crystal  space group  case  theory  result
HfPt2Au  No. 139  -  r2SCAN  density of states within about 0.4 eV of the Fermi level 0.278 states/eV per atom; highest zone-centre vibration of the computed cell 167.0 cm⁻¹
ScIn2AlN4  No. 166  -  PET-MAD-S 1.6 (machine-learned potential)  energy of formation -0.80 eV/atom
HgZnSSe  P3m1  +2% biaxial strain in the (0001) plane  Stillinger-Weber (force field)  volume 24.3 Å³/atom
MgLaZn2Ge2  No. 164  -  r2SCAN  energy of formation -0.47 eV/atom